Calculated properties

| formula | method | shortest adatom–Cu bond length at the global-minimum site [angstrom] | adatom z coordinate at its ground-state site, with the clean surface's topmost atom at z = 0 [angstrom] | Bader partial charge at the energetically preferred site [e] | absolute Hirshfeld spin moment of the adatom at its most stable site [μB] |
|---|---|---|---|---|---|
| adsorbed Al monomer on compressively strained Cu(100) (3%, biaxial) | r2SCAN+rVV10 | 2.42 | 1.69 | 1.00 | 0.00 |